| formula | symmetry | method | remark | E$_{f}$ [eV per atom] |
|---|---|---|---|---|
| trigonal Hf$_{3}$Ta$_{3}$C$_{4}$ | #156 | r2SCAN+rVV10 | doubtful: it includes the strain energy of another functional's geometry | -0.7 |
| tetragonal TlInTe2 | I4/mcm | DFT-LDA | - | -0.3 |
| rhombohedral Ge$_{5}$Si$_{2}$C$_{3}$ | #160 | PBE+D3(BJ) | doubtful: it includes the strain energy of another functional's geometry | 0.5 |
| tetragonal Pb$_{2}$TiSnO$_{6}$ | #123 | SevenNet-l3i5+D3(BJ) (machine-learned potential) | - | -1.9 |
| trigonal GaInN$_{2}$ | #156 | PET-OMat-S (machine-learned potential) | - | -0.2 |
| monoclinic PdNiGe$_{2}$ | #11 | PET-OMat-S (machine-learned potential) | - | -0.4 |
| cubic perovskite BiAlO$_{3}$ | #221 | DFT-LDA | - | -2.5 |
| tetragonal Fe$_{4}$Mn | #139 | DFT (PBEsol) | - | 0.0 |